compound; symmetry; system; method; remark; result
TiCoAl2; P3m1; -; SevenNet-l3i5 (machine-learned potential); doubtful: it relaxed to a cell whose proportions differ from the given one's by over 8%; "VRH shear modulus G 33.30 GPa; Young's modulus (Voigt–Reuss–Hill average) 91.63 GPa; C11 144.2 GPa; C12 107.8 GPa; C13 97.94 GPa; C33 230.8 GPa"
LiBi2NbO6; Pm; +1% biaxial strain in the (010) plane; PBEsol; -; "lattice constant a 5.441 Å; unit-cell edge length b 3.709 Å; unit-cell edge length c 8.123 Å; D_calc 6.274 g/cm^3; average nearest-neighbor distance 2.020 Å; d_min(Li–first shell) 1.961 Å"
TaTe4; P4/mcc; -3.6% biaxial strain in the (001) plane; PBEsol; doubtful; energy relative to the unstrained structure 27.84 meV atom⁻¹
Pb2SnS3; P-3m1; -; PBEsol; without LO-TO splitting; highest Γ-point phonon frequency 234 cm⁻¹